Computed values

crystal, symmetry, case, functional, remark, result, measured
K2NiF4-type ZrBa₂O₄, -, -, G0W0 with the Bethe-Salpeter equation (from r2SCAN), "estimated for the indirect exciton, with the direct one at 4.91 eV", calculated optical gap E_opt from G_0W_0 plus the Bethe-Salpeter equation 4.74 eV, -
Sr2VN3, C2/c, -, HSE06, -, calculated E_g (direct) 2.54 eV; calculated SOC-corrected band gap 2.54 eV, -
BiAlCdTe, "R3m, No. 160", -, r²SCAN, -, optical dielectric constant calculated with r2SCAN 11.78, -
Hf5CuSb3, P63/mcm, (10-10) surface, RPBE, -, "RPBE E_ads(H₂O, molecular) -0.50 eV", -
Ti₃ScN, "Pm-3m, No. 221", (111) surface, r²SCAN, -, work function 4.02 eV, -
Cd3BeS4, I-42m, -, r2SCAN+rVV10, -, volume per atom 21.8 Å^3/atom, -
MnBi₈Lu₇O₃₂, "C2, No. 5", (100) surface, r²SCAN, -, surface energy γ 1.00 J/m², -
RbNi2Al9, P6/mmm, "(10-10) surface, no spin", r²SCAN, -, surface energy γ 0.97 J/m², -
Hf₃Lu₄O₁₂, "P-1, No. 2", -, HSE06, -, calculated E_g (direct) 6.14 eV; calculated SOC-corrected band gap 6.12 eV, -
OsZr₃Ca₈O₁₆, "C2/m, No. 12", -, r²SCAN, the magnetic order is undecided, net spin moment 0.07 Bohr magnetons per atom, -
Ca2Ga2O5, Ima2, -, r²SCAN, -, net spin moment 0.00 Bohr magnetons per atom, -
RhSbSe, P213, -, HSE06, -, calculated E_g (direct) 1.56 eV; ρ 8.54 g/cc; energy above the convex hull of competing phases -137 meV per atom, "density 8.56 g/cm³ (pyrite type, 298 K, ordered, X-ray density)"